Simulation summary

compound & symmetry & case & theory & remark & result \\
\hline
Cd2SeTe & P-4m2 & neutral Cd-on-Te antisite, 32-atom cell, from the pure elements & GGA-PBEsol & - & formation energy 2.30 eV \\
IrLaKO$_{4}$ & I4mm, #107 & N atom occupying an O lattice site (N$_\text{O}$) (next to 1 Ir), with 12.5% nitrogen & GGA-PBEsol & - & lattice constant a 3.912 Å; lattice constant c 12.54 Å; mean distance from the doped site to its nearest neighbour 1.942 Å; change in volume per atom 0.589 % \\
NaOH & Pbcm, #57 & - & PBE0@PBE & - & calculated widest gap near the Fermi level 6.057 eV; calculated gap between filled and empty levels 6.057 eV \\
InGaS3 & R32 & neutral Li interstitial, 30-atom cell, from the pure elements & AM05 & doubtful: it includes the strain energy of another functional's geometry & formation energy -1.02 eV \\
Co$_{2}$SrAs$_{2}$(101) & I4/mmm, #139 & 3.7 Å thick film & GGA-PBEsol & - & magnetic moment 0.38 μB/atom \\
Zn$_{5}$SeTe$_{4}$ & Imm2, #44 & - & Stillinger-Weber (force field) & - & volume 27.2 Å³/atom \\
Pb$_{4}$Se$_{3}$S & Pm-3m, #221 & - & PBE0 & doubtful: it includes the strain energy of another functional's geometry & energy of mixing from PbS and PbSe in the Fm-3m structure 8.715 meV/atom \\
SnGeO$_{4}$ & Cmmm, #65 & P atom occupying an O lattice site (P$_\text{O}$) (next to 1 Ge and 2 Sn), 1 of 16 replaced & PBEsol+D3(BJ) & - & net spin moment of the cell 0.969 μB; largest spin moment on one atom 0.261 μB \\
CdSn2CuO4 & P4mm & - & PBE+D3(BJ) & - & density of states within about 0.4 eV of the Fermi level 0.231 states/eV per atom \\
WIn$_{2}$O$_{6}$(001) & P4$_{2}$/mnm, #136 & 19.3 Å thick film & r2SCAN meta-GGA & - & electron affinity 3.08 eV \\
SnGeSSe & R3m & neutral Sn interstitial, 28-atom cell, from the pure elements & optB86b-vdW & doubtful: it includes the strain energy of another functional's geometry & formation energy 2.20 eV \\
ZrTiSi2 & P21/m & (100) surface, 5.1 Å film & GGA-PBEsol & - & density of states within about 0.2 eV of the Fermi level 0.678 states/eV per atom \\